RPBE on rescaled rev-vdW-DF2 geometries run on Ru(10-11) with one Ru atom 0.3 Å below the surface replaced by Ag (remark: the same calculation in rev-vdW-DF2 missed its lab check on pure metals) finished: Ag-for-Ru substitution energy vs. solid silver and ruthenium = 0.31 eV, energy change on moving the impurity to this site from an equivalent site 4.4 Å below the surface = -1.52 eV
optB88-vdW//rev-vdW-DF2 run on AlCl3 adsorbed on Al-terminated RuAl(100) precovered with 1.9 chd per nm², 1.61 nm² cell, chd: 1,3-cyclohexadiene (remark: the same calculation in rev-vdW-DF2 missed its lab check on clean surfaces; the clean surface's cell may differ in width) finished: adsorption energy penalty vs. the clean surface (positive = weaker binding) = -0.19 eV
HSE06 run on O-deficient site (V_O) with 2 H added, close to the a-HfO2/a-InGa3Zn2O8 interface, 0.7 angstroms inside the InGa3Zn2O8 (amorphous) from interface 1 (remark: one site in one model; the passivant doesn't stay bonded at the defect) finished: M_tot (spin) for charge state +2 = 0.00 Bohr magnetons
r2SCAN+rVV10 run on amorphous-phase GeS2, reaction Ge-S + H2S → Ge-SH + H-S of one molecule with one Ge-S bond, one bond chosen for product stability, 2.42 Å long, coordination 2 S at the attacked Ge and 2 Ge at the leaving S, angle at that S 89° (remark: a learned potential made the glass; other bonds change too; the search may have missed a lower form) finished: reaction-energy zero-point correction ΔZPE (free gas and pristine glass as reference) = 0.06 eV